Relaxed structures from a DFT study of the reaction Y-O-H* + ZrCl4 → Y-O-ZrCl3* + HCl (next cycle's ligand exchange; following O-H* + YCp3 → O-Y(C5H5)2* + CpH and then O-Y(C5H5)2* + H2O → O-Y(C5H5)(OH)* + CpH and then O-Y(C5H5)(OH)* + H2O → O-Y(OH)2* + CpH; the grafted Y is bonded to three O and one OH of the surface) on α-cristobalite SiO2(101) with 4.9 single silanols per nm²

They can include metastable forms, forms that only their symmetry keeps from distorting, and reference structures, such as a clean host or a free molecule. Many lattices were held, and may come from another functional. Learned potentials proposed many of the starting structures, and made any amorphous part.

A slab (3 Cl, 16 H, 66 O, 32 Si, 1 Y and 1 Zr atoms), relaxed in r2SCAN+rVV10 with the first 40 atoms held:
119
Lattice="12.8567 0 0 -2.0524 12.6918 0 0 0 27.5" pbc="T T F"
H 7.08 2.814 6
H 3.353 5.987 6
H -0.375 9.16 6
H 8.755 12.333 6
H 1.73 0.184 6.474
H 10.859 3.357 6.474
H 7.132 6.53 6.474
H 3.405 9.703 6.474
O 5.86 1.102 7.332
O 2.133 4.275 7.332
O 11.262 7.448 7.332
O 7.535 10.621 7.332
Si 6.589 2.542 7.355
Si 2.862 5.715 7.355
Si -0.866 8.888 7.355
Si 8.264 12.061 7.355
Si 2.254 0.294 7.843
O 9.266 0.518 7.774
Si 11.383 3.467 7.843
O 5.539 3.691 7.774
Si 7.656 6.64 7.843
O 1.812 6.864 7.774
Si 3.929 9.813 7.843
O 10.942 10.037 7.774
O 0 2.816 7.898
O 9.129 5.989 7.898
O 5.402 9.162 7.898
O 1.675 12.335 7.898
Si 5.232 0.017 8.345
O 2.383 1.84 8.29
Si 1.505 3.19 8.345
O 11.512 5.013 8.29
Si 10.634 6.363 8.345
O 7.785 8.186 8.29
Si 6.907 9.536 8.345
O 4.058 11.358 8.29
O 7.806 2.577 8.414
O 4.078 5.75 8.414
O 0.351 8.923 8.414
O 9.48 12.096 8.414
Si 5.377 4.895 8.838
Si 1.652 8.062 8.849
Si 9.107 1.723 8.85
O 10.41 2.675 8.867
O 6.681 5.848 8.864
O 2.951 9.024 8.864
Si 10.776 11.237 8.855
O -0.775 12.19 8.867
O 5.299 0.629 9.839
O 10.687 6.984 9.833
O 6.882 10.204 9.826
O 1.525 3.772 9.854
O 5.157 4.294 10.309
O 1.481 7.432 10.323
O 10.538 10.673 10.35
O 8.918 1.169 10.358
Si 4.515 0.432 11.228
O 1.651 11.733 11.212
Si 0.899 3.554 11.325
O 9.235 5.326 11.26
Si 10.041 6.73 11.286
O 5.479 8.536 11.261
Si 6.265 9.943 11.295
O 0.061 2.16 11.357
O 3.598 1.716 11.515
O -0.106 4.786 11.633
O 9.018 7.938 11.603
O 5.239 11.129 11.734
Si 5.689 4.53 11.814
Si 1.992 7.707 11.837
Si 9.401 1.375 11.889
Si 11.065 10.82 11.875
O 7.142 3.835 11.978
O -0.328 10.172 12.014
O 10.848 0.708 12.137
O 5.877 6.099 12.144
O 3.449 7.065 12.101
O 2.105 9.286 12.107
O 9.527 2.926 12.325
Si 8.647 4.287 12.348
Si 1.205 10.615 12.335
O -1.683 12.375 12.319
Si 12.401 1.065 12.435
O 11.191 6.716 12.424
Si 4.996 7.438 12.362
O 7.462 9.944 12.381
O 5.615 0.382 12.462
O 2.041 3.554 12.468
O 8.294 0.632 12.818
Si 3.426 2.755 12.781
O 4.635 3.839 12.801
Si -0.293 5.925 12.767
O 0.935 6.975 12.824
Si 8.762 9.05 12.751
Si 4.985 12.327 12.776
O 10.039 10.038 12.858
O 8.752 5.062 13.779
O 1.417 11.196 13.794
O 5.198 8.023 13.86
O -0.186 1.591 13.958
O 3.444 1.943 14.141
H -0.359 2.522 14.15
O -0.42 5.172 14.207
H 8.713 7.396 14.247
H 6.107 8.102 14.179
O 8.4 8.307 14.154
O 4.585 11.867 14.305
H 8.486 4.557 14.558
Y 4.305 0.148 14.809
H 0.132 5.506 14.918
H 5.257 11.57 14.944
H 1.531 0.748 15.205
H -0.375 11.914 15.286
O 2.044 0.044 15.639
Cl 7.309 2.673 15.568
O 5.311 0.329 16.742
Cl 6.463 11.899 16.861
Zr 6.948 0.986 17.234
Cl 6.906 1.789 19.45

A slab (3 Cl, 16 H, 66 O, 32 Si, 1 Y and 1 Zr atoms), relaxed in r2SCAN+rVV10 with the first 40 atoms held:
119
Lattice="12.8567 0 0 -2.0524 12.6918 0 0 0 27.5" pbc="T T F"
H 7.08 2.814 6
H 3.353 5.987 6
H -0.375 9.16 6
H 8.755 12.333 6
H 1.73 0.184 6.474
H 10.859 3.357 6.474
H 7.132 6.53 6.474
H 3.405 9.703 6.474
O 5.86 1.102 7.332
O 2.133 4.275 7.332
O 11.262 7.448 7.332
O 7.535 10.621 7.332
Si 6.589 2.542 7.355
Si 2.862 5.715 7.355
Si -0.866 8.888 7.355
Si 8.264 12.061 7.355
Si 2.254 0.294 7.843
O 9.266 0.518 7.774
Si 11.383 3.467 7.843
O 5.539 3.691 7.774
Si 7.656 6.64 7.843
O 1.812 6.864 7.774
Si 3.929 9.813 7.843
O 10.942 10.037 7.774
O 0 2.816 7.898
O 9.129 5.989 7.898
O 5.402 9.162 7.898
O 1.675 12.335 7.898
Si 5.232 0.017 8.345
O 2.383 1.84 8.29
Si 1.505 3.19 8.345
O 11.512 5.013 8.29
Si 10.634 6.363 8.345
O 7.785 8.186 8.29
Si 6.907 9.536 8.345
O 4.058 11.358 8.29
O 7.806 2.577 8.414
O 4.078 5.75 8.414
O 0.351 8.923 8.414
O 9.48 12.096 8.414
Si 5.377 4.896 8.838
Si 1.652 8.062 8.85
Si 9.107 1.723 8.85
O 10.41 2.676 8.867
O 6.682 5.847 8.865
O 2.951 9.023 8.864
Si 10.776 11.237 8.855
O -0.775 12.19 8.866
O 5.302 0.628 9.839
O 10.687 6.987 9.831
O 6.883 10.201 9.827
O 1.523 3.773 9.854
O 5.152 4.297 10.309
O 1.479 7.432 10.324
O 8.92 1.17 10.359
O 10.539 10.672 10.35
Si 4.519 0.426 11.228
O 1.656 11.726 11.208
Si 0.907 3.549 11.328
O 9.254 5.324 11.269
Si 10.046 6.735 11.284
O 5.486 8.529 11.264
Si 6.268 9.939 11.297
O 0.071 2.155 11.358
O 3.6 1.708 11.516
O -0.101 4.776 11.648
O 9.012 7.935 11.599
O 5.241 11.124 11.737
Si 5.69 4.525 11.813
Si 1.991 7.704 11.839
Si 9.405 1.373 11.889
Si 11.069 10.817 11.876
O 7.148 3.836 11.961
O -0.324 10.169 12.013
O 10.853 0.708 12.133
O 3.45 7.06 12.094
O 2.108 9.282 12.109
O 5.876 6.093 12.154
O 9.528 2.922 12.331
Si 8.649 4.283 12.346
Si 1.208 10.612 12.335
O -1.682 12.371 12.322
Si 12.407 1.063 12.437
O 11.202 6.74 12.415
Si 4.994 7.434 12.363
O 7.465 9.941 12.384
O 5.618 0.375 12.463
O 2.052 3.55 12.466
O 8.299 0.628 12.817
Si 3.432 2.745 12.784
O 4.647 3.823 12.803
Si -0.294 5.927 12.766
O 0.935 6.974 12.827
Si 8.765 9.046 12.751
Si 4.989 12.323 12.778
O 10.042 10.032 12.857
O 8.731 5.054 13.784
O 1.422 11.198 13.791
O 5.186 8.022 13.861
O -0.182 1.59 13.96
O 3.445 1.931 14.142
H -0.323 2.527 14.146
O -0.434 5.145 14.188
H 8.677 7.365 14.213
H 6.092 8.12 14.183
O 8.415 8.294 14.154
O 4.594 11.866 14.31
H 8.404 4.557 14.544
Y 4.308 0.14 14.816
H 5.271 11.581 14.947
H -0.294 5.646 14.994
H 1.542 0.753 15.199
H -0.403 11.924 15.376
Cl 7.167 2.658 15.528
O 2.049 0.063 15.662
O 5.299 0.274 16.767
Cl 6.487 11.947 16.859
Zr 6.918 0.986 17.233
Cl 6.874 1.815 19.441

A slab (3 Cl, 16 H, 66 O, 32 Si, 1 Y and 1 Zr atoms), relaxed in r2SCAN+rVV10 with the first 40 atoms held:
119
Lattice="12.8567 0 0 -2.0524 12.6918 0 0 0 27.5" pbc="T T F"
H 7.08 2.814 6
H 3.353 5.987 6
H -0.375 9.16 6
H 8.755 12.333 6
H 1.73 0.184 6.474
H 10.859 3.357 6.474
H 7.132 6.53 6.474
H 3.405 9.703 6.474
O 5.86 1.102 7.332
O 2.133 4.275 7.332
O 11.262 7.448 7.332
O 7.535 10.621 7.332
Si 6.589 2.542 7.355
Si 2.862 5.715 7.355
Si -0.866 8.888 7.355
Si 8.264 12.061 7.355
Si 2.254 0.294 7.843
O 9.266 0.518 7.774
Si 11.383 3.467 7.843
O 5.539 3.691 7.774
Si 7.656 6.64 7.843
O 1.812 6.864 7.774
Si 3.929 9.813 7.843
O 10.942 10.037 7.774
O 0 2.816 7.898
O 9.129 5.989 7.898
O 5.402 9.162 7.898
O 1.675 12.335 7.898
Si 5.232 0.017 8.345
O 2.383 1.84 8.29
Si 1.505 3.19 8.345
O 11.512 5.013 8.29
Si 10.634 6.363 8.345
O 7.785 8.186 8.29
Si 6.907 9.536 8.345
O 4.058 11.358 8.29
O 7.806 2.577 8.414
O 4.078 5.75 8.414
O 0.351 8.923 8.414
O 9.48 12.096 8.414
Si 9.104 1.722 8.84
Si 5.382 4.895 8.847
O 10.41 2.671 8.868
O 6.68 5.855 8.863
Si 1.651 8.064 8.856
O 2.953 9.021 8.865
Si 10.778 11.237 8.856
O -0.775 12.193 8.866
O 5.289 0.626 9.842
O 10.66 7.014 9.82
O 6.894 10.192 9.825
O 1.531 3.774 9.855
O 8.876 1.141 10.328
O 5.22 4.296 10.331
O 1.462 7.471 10.345
O 10.554 10.671 10.352
Si 4.505 0.425 11.232
O 9.211 5.341 11.221
O 1.655 11.719 11.218
O 0.042 2.181 11.341
Si 0.892 3.565 11.322
Si 9.989 6.761 11.259
O 5.427 8.553 11.254
Si 6.236 9.946 11.275
O 3.584 1.705 11.523
O -0.1 4.808 11.62
O 8.959 7.96 11.596
O 5.222 11.162 11.651
Si 9.388 1.365 11.841
Si 5.688 4.555 11.86
Si 1.936 7.724 11.879
Si 11.049 10.844 11.888
O 10.823 0.669 12.057
O 7.155 3.929 12.139
O 3.399 7.089 12.135
O -0.347 10.211 12.082
O 9.544 2.921 12.225
O 5.818 6.131 12.177
O 2.051 9.294 12.2
O -1.708 12.407 12.304
Si 12.354 1.083 12.39
Si 8.705 4.3 12.364
O 11.146 6.772 12.388
Si 4.943 7.474 12.377
O 7.407 9.96 12.39
Si 1.187 10.655 12.389
O 5.622 0.392 12.462
O 2.022 3.545 12.479
Si -0.369 5.939 12.749
Si 8.72 9.078 12.746
Si 4.996 12.327 12.729
O 8.295 0.64 12.801
Si 3.406 2.739 12.791
O 4.615 3.825 12.803
O 0.878 6.96 12.843
O 9.992 10.068 12.843
O 8.96 4.967 13.829
O 1.435 11.314 13.811
O 12.493 1.768 13.868
O 5.164 8.09 13.86
H 9.881 4.96 14.131
O 3.415 1.918 14.151
O -0.727 5.221 14.172
H 6.077 8.136 14.177
O 8.354 8.359 14.161
O 4.63 11.787 14.241
H 8.73 7.487 14.329
H -0.264 4.399 14.367
H 12.332 1.192 14.62
Y 4.48 0.16 14.809
H 5.315 11.431 14.83
Cl 6.693 2.316 15.347
H 2.409 1.447 15.785
O 2.601 0.61 16.247
Cl 6.716 11.942 16.682
O 3.355 12.586 16.826
H 2.769 0.806 17.175
Zr 6.97 0.771 17.166
Cl 6.944 1.737 19.326

A slab (3 Cl, 16 H, 66 O, 32 Si, 1 Y and 1 Zr atoms), relaxed in r2SCAN+rVV10 with the first 40 atoms held:
119
Lattice="12.8567 0 0 -2.0524 12.6918 0 0 0 27.5" pbc="T T F"
H 7.08 2.814 6
H 3.353 5.987 6
H -0.375 9.16 6
H 8.755 12.333 6
H 1.73 0.184 6.474
H 10.859 3.357 6.474
H 7.132 6.53 6.474
H 3.405 9.703 6.474
O 5.86 1.102 7.332
O 2.133 4.275 7.332
O 11.262 7.448 7.332
O 7.535 10.621 7.332
Si 6.589 2.542 7.355
Si 2.862 5.715 7.355
Si -0.866 8.888 7.355
Si 8.264 12.061 7.355
Si 2.254 0.294 7.843
O 9.266 0.518 7.774
Si 11.383 3.467 7.843
O 5.539 3.691 7.774
Si 7.656 6.64 7.843
O 1.812 6.864 7.774
Si 3.929 9.813 7.843
O 10.942 10.037 7.774
O 0 2.816 7.898
O 9.129 5.989 7.898
O 5.402 9.162 7.898
O 1.675 12.335 7.898
Si 5.232 0.017 8.345
O 2.383 1.84 8.29
Si 1.505 3.19 8.345
O 11.512 5.013 8.29
Si 10.634 6.363 8.345
O 7.785 8.186 8.29
Si 6.907 9.536 8.345
O 4.058 11.358 8.29
O 7.806 2.577 8.414
O 4.078 5.75 8.414
O 0.351 8.923 8.414
O 9.48 12.096 8.414
Si 5.378 4.898 8.846
Si 9.107 1.72 8.852
O 10.407 2.677 8.866
O 6.685 5.848 8.865
Si 1.652 8.065 8.853
O 2.955 9.02 8.865
Si 10.775 11.237 8.854
O -0.777 12.191 8.865
O 1.504 3.776 9.847
O 10.653 6.979 9.838
O 6.942 10.209 9.808
O 5.294 0.614 9.852
O 5.166 4.35 10.343
O 1.466 7.474 10.343
O 10.532 10.665 10.345
O 8.917 1.157 10.354
O 5.487 8.5 11.156
Si 6.252 9.923 11.227
O 1.617 11.719 11.171
Si 4.522 0.396 11.254
Si 0.858 3.579 11.312
O 9.228 5.333 11.326
Si 10.007 6.755 11.293
O -0.007 2.203 11.372
O 3.63 1.697 11.561
O -0.114 4.839 11.605
O 8.969 7.953 11.606
O 5.19 11.1 11.562
Si 9.358 1.338 11.901
Si 5.645 4.567 11.871
Si 1.945 7.741 11.87
Si 11.033 10.84 11.876
O -0.366 10.188 12.047
O 7.105 3.896 12.072
O 3.421 7.13 12.12
O 10.814 0.706 12.171
O 2.052 9.313 12.189
O 9.462 2.892 12.34
O 5.816 6.132 12.265
Si 4.967 7.503 12.334
Si 1.16 10.664 12.348
O -1.713 12.402 12.283
Si 12.367 1.083 12.445
O 2.014 3.569 12.431
Si 8.635 4.277 12.391
O 11.163 6.783 12.424
O 7.395 9.948 12.369
O 5.606 0.262 12.501
Si 8.711 9.082 12.742
Si 4.981 12.201 12.72
O 8.23 0.575 12.784
Si 3.377 2.758 12.793
O 4.588 3.844 12.829
Si -0.341 5.948 12.763
O 0.91 6.964 12.841
O 9.983 10.069 12.846
O 5.202 8.283 13.759
O 1.377 11.341 13.762
O 8.82 4.993 13.859
O -0.184 1.594 13.968
H 6.11 8.238 14.102
O 8.325 8.348 14.148
H 4.866 10.397 14.074
O 3.284 1.983 14.166
H -0.292 2.535 14.158
O -0.545 5.177 14.185
O 4.882 11.37 14.157
H 8.701 7.471 14.293
H 8.431 4.524 14.605
H 11.445 5.284 14.586
Y 4.119 0.229 14.941
H 1.382 0.859 15.282
O 6.166 0.974 15.419
Cl 7.489 12.309 15.702
O 1.925 0.319 15.887
H -0.662 12.24 16.105
Zr 5.163 12.463 16.323
Cl 3.194 10.999 16.766
Cl 7.424 0.651 18.514
